Computed values

formula	symmetry	theory	remark	result
Ni3 Sc5	No. 123	GGA-PBEsol	without LO-TO splitting	maximum zone-center phonon frequency (no LO-TO splitting) 259 cm^-1
Ba2 Hg1 In1	No. 225	GGA-PBEsol	-	volume 35 Å3/atom